Calculated properties

Compound  Space group  Theory  Result
ZrRh2Pd  P4/mmm  DFT-r2SCAN  worst-axis ρ0λ 8.80 ×10⁻¹⁶ Ω m²
monoclinic SF₆  -  r²SCAN+rVV10  K/G 1.77; longitudinal wave velocity 2.77 km/s; transverse elastic wave velocity vt 1.57 km/s; mean sound speed 1.75 km/s; Debye characteristic temperature 228 K; minimum lattice contribution to the thermal conductivity 0.63 W/mK
Al1 K2 Na1 P2  No. 72  r²SCAN+rVV10  electron effective mass 0.50 mₑ
Ba1 Cu1 In1 Se3  No. 63  DFT-HSE06  computed bandgap energy 0.85 eV
La1 N4 Ta2  No. 63  DFT-r2SCAN  worst-axis ρ0λ 131 ×10⁻¹⁶ Ω m²
As3 S6 Y1  No. 11  r²SCAN+rVV10  nearest-neighbour bond length d(As–S) 2.26 Å; nearest-neighbour bond length d(Y–S) 2.75 Å
K2Pd3Tl  R-3m  DFT-r2SCAN  V/N 22.1 Å3/atom
Au2 Bi5 Ca4  No. 10  r²SCAN+rVV10  spectral width of the hyperbolic regime 0.00 eV; mean imaginary part of the interband dielectric function from 800 to 2500 nm 28
Se5 Sm2 U1  No. 62  r²SCAN+rVV10  magnitude of the U spin magnetic moment with spin-orbit coupling, excluding 4f moments 1.86 μ_B; total ms (with SOC, excl. 4f) 0.09 μB per formula unit
Ag2 Ga3 La3  No. 63  DFT-r2SCAN  number of electrons in occupied 5d states per La atom 2.1; mean energy of the filled lanthanum 5d states measured from the Fermi level -1.86 eV; number of electrons in occupied 4f states per La atom 0.1; mean energy of the filled lanthanum 4f states measured from the Fermi level -1.24 eV; number of electrons in occupied 4d states per Ag atom 9.7; mean energy of the filled silver 4d states measured from the Fermi level -5.09 eV
Sn1 Yb1  No. 123  DFT-r2SCAN  rigidity modulus 29.7 GPa; Young's modulus 74.7 GPa; Poisson's coefficient ν 0.26; ρ_calc 9.18 g cm⁻³; bulk modulus B 50.8 GPa; AU 0.09
Ag1 Bi1 Ca1  No. 189  DFT-HSE06  computed bandgap energy 0.00 eV
Sb1 Zn1  No. 2  r²SCAN+rVV10  average Bader volume of Zn 18.0 Å³; average Bader volume of Sb 33.4 Å³
Nb1 Np1 O6 Rb1  No. 74  r²SCAN+U  total magnetic moment per atom 0.00 μB/atom
Fe2P-type Pt₂Ge  -  DFT-HSE06  computed bandgap energy 0.00 eV
LaMn2Si3  Cmcm  DFT-r2SCAN  density of states at the Fermi level 0.33 per eV per atom